Calculated properties

[r²SCAN+rVV10] OH-terminated α-cristobalite SiO2(101) with 4.9 single Si-OH groups per nm², gain peak (mostly the C-H stretch of CH bonded to two C and Ru; the higher in wavenumber of 2 such) in the infrared difference spectrum (after less before, reacting groups only, field normal to the surface, 20 cm-1 line width) of the step Ru(chd)(CO)3 → Ru(chd)(CO)2* + CO (chd = 1,3-cyclohexadiene), 1.6 nm² surface cell (remark: such values missed their lab check in r2SCAN+rVV10; the product may have lower forms): ω_harm = 3175 cm⁻¹
[r²SCAN] HfZrO4 (space group Pc), Si on Hf's site next to a vacancy of Hf, polar orthorhombic phase, Hf and Zr in alternate (001) planes, charge -4, C1 symmetry, local vibrational mode: the highest of 3, mainly a stretch of O-Si (remark: its lab check passed, but had no case like this): harmonic vibrational wavenumber = 1045 cm⁻¹, harmonic wavenumber for ²⁸Si → ³⁰Si isotopic substitution at the Si atom of the defect = 1032 cm⁻¹, harmonic frequency ω with an O atom 1.58 Å away from the defect's Si labeled as ¹⁸O instead of ¹⁶O = 1012 cm⁻¹
[r²SCAN] gallium nitride, V_{N}–P_{N} complex, charge 0, Cs symmetry, local vibrational mode: the 2nd highest of 3, mainly a stretch of Ga-P, in a phonon gap (remark: its lab check passed, but had no case like this): harmonic vibrational wavenumber = 450 cm⁻¹
[rev-vdW-DF2] bare Mo(110), band of the C-H stretch of CH3 bonded to C (the lower in wavenumber of 2 such; one mode per cell) at the reacting site before the step Et* + H* → C2H6 (earlier: C2H6 dissociates at a bond to H), 1.1 nm² cell (remark: such values missed their lab check in r2SCAN+rVV10): ω_harm = 2285 cm⁻¹
[rev-vdW-DF2] bare (0001)-oriented Co, band of the Mo-Cl stretch of Cl bonded to Co and Mo (mixed with the symmetric Co-O stretch of O bonded to two Co and Mo; 2 modes per cell) at the reacting site after the step MoO2Cl2 → MoOCl2* + O*, 0.8 nm² surface cell (remark: such values missed their lab check in r2SCAN+rVV10; the product may have lower forms): intensity-weighted ⟨ν̃_harm⟩ = 319 cm⁻¹
[rev-vdW-DF2] amorphous InGaZnO4 with 6.9 OH per nm², band of the bend of OH bonded to Ga and In (the 2nd highest in wavenumber of 3 such; one mode per cell) at the reacting site before the step O-H* + AlMe3 → O-AlMe2* + CH4, 1.2 nm² cell (remark: such values missed their lab check in r2SCAN+rVV10; one small patch, and a learned potential made the glass): ω_harm = 919 cm⁻¹
[r²SCAN] HfO2 (space group Pca21), Si on Hf's site next to interstitial O, charge -2, at a 3-fold site of O, C1 symmetry, further mode above the host's phonon bands: the only one, largest on an O with 3 Hf and 2 O as neighbours: harmonic vibrational wavenumber = 809 cm⁻¹
[r²SCAN+rVV10] zinc-blende ZnS(110), with one H2S for each top Zn, a third of them split into SH and H, band of the wag of SH2 bonded to Zn (mixed with the rock of SH2 bonded to Zn; the higher in wavenumber of 2 such; one mode per cell) at the reacting site before the step S-H* + HfCl4 → S-HfCl3* + HCl, 1.2 nm² cell: ω_harm = 623 cm⁻¹, harmonic freq. (deuterated, H → D) = 449 cm⁻¹